DFT results

Within HSE06, ordered Cd<sub>0.8</sub>Zn<sub>0.2</sub>O [#160] (at 8 GPa) is found to have a R(589 nm) of 15.97 %, a n at 589 nm of 2.130, an extinction coefficient at 589 nm of 0.586, a n at 193 nm of 1.862 and an extinction coefficient at 193 nm of 0.485.
K4F3Br [Pmmm] was studied in PBEsol, where its mean atomic volume equals 23.3 Å3/atom.
Within vdW-DF2, HgBe<sub>7</sub>S<sub>5</sub>Se<sub>3</sub> [#156] is found to have a theoretical minimum direct energy gap of 1.111 eV.
Within GLLB-SC, Ge<sub>3</sub>Cl<sub>2</sub>Br<sub>4</sub> [#164] (+3.6% biaxial strain in the (0001) plane, other dimensions held) is found to have a hole effective mass (harmonic mean over directions) of 1.844 m₀.